Simulation summary

ordered KC2N2I0.5Br0.5 [C2/m] by PET-MAD-S 1.6 (machine-learned potential) (remark: doubtful: the cell and its end members may not have kept one structure) → energy of mixing from KC2N2I and KC2N2Br in the C2/m structure -0.037 meV/atom